Simulation summary

Formula & Space group & System & Method & Remark & Slope of the formation energy with tensile biaxial strain in the (001) plane (charge -1, Fermi level at the valence band top) [meV/%] & Slope of the formation energy with tensile strain under uniaxial stress along [100] (charge -1, Fermi level at the valence band top) [meV/%] \\
\hline
monoclinic HfO2 & P21/c & Lu on Hf's site next to Nb on Hf's site, in its lowest form at each charge & DFT (r2SCAN) & the supercell may bias an open shell's anisotropy; not checked against measurements & -88 & -65 \\